Computed values

We ran r2SCAN on the (103) surface of CaNi2P2 (space group I4/mmm) (no spin) and found that its work function is 3.75 eV. When A15 Nb3Pt(2 1 1) surface (space group Pm-3n, cubic) is calculated with PBEsol, the work function is 4.12 eV. When the (311) surface of CsK2 (space group Fd-3m) is calculated with RPBE, the work function is 2.11 eV. When the (0 0 1) surface of tetragonal ZrS (zirconium monosulfide) (space group P4/nmm, tetragonal) is calculated with r2SCAN, the work function is 3.35 eV. When filled Re3B-type V3PN(1 3 0) surface is calculated with r2SCAN, the work function is 4.08 eV. When the (30-34) surface of La3MgBi5 (space group P63/mcm) is calculated with r2SCAN+rVV10, the work function is 3.96 eV. We ran r2SCAN on orthorhombic intermetallic Ba2Pd5Sn3(2 1 1) surface (space group Ibam, orthorhombic) and found that its work function is 3.40 eV. We ran r2SCAN on cubic intermetallic Ti2TcCo(1 1 1) surface (space group Fm-3m, cubic) and found that its work function is 3.75 eV.